r²SCAN gives BaCuSb(11-20) in P63/mmc (thickness t = 4.5 Å) an electron affinity (EA) of 2.33 eV.

LDA predicts that In substituting for Mo (InMo) (next to 6 Se) in NbMo3Se4Te4 in P3m1 (substitution level 1/9) (remark: doubtful: it includes the strain energy of another functional's geometry) has an energy of substitution of 3.17 eV.

HSEsol gives the (001) surface of Ni3Al in Pmmn (12.8 Å film) a DOS within ~0.2 eV of EF of 0.434 states/eV per atom.

GGA-PBEsol predicts that ZrTiCoGe in Pmc21 has a volume per atom of 15.9 Å³/atom.

PET-MAD-S 1.6 (machine-learned potential) gives Te substituting for In in chalcopyrite CuInSe2 in I-42d (1 in 8) an energy of substitution of 2.97 eV.

DSH predicts that a neutral Li-on-Ca antisite (LiCa) in LiCaCl3 in R3c (40 atoms per supercell) has a theoretical widest gap in the density of states around EF of 7.545 eV, a total magnetization of the cell of 1 Bohr magnetons and a max. atomic spin moment ms of 0.159 Bohr magnetons.

vdW-DF3-opt1 predicts that ordered Hf1.5Zr2.5InBi in Imm2 (remark: doubtful: it includes the strain energy of another functional's geometry) has an enthalpy of mixing ΔH_mix from the Cmmm end members Hf4InBi and Zr4InBi of 0.608 meV per atom.

r²SCAN gives LaIrZn in Pnma a lattice parameter a of 7.176 Å, a b-axis length of 4.178 Å and a length of lattice vector c of 8.281 Å.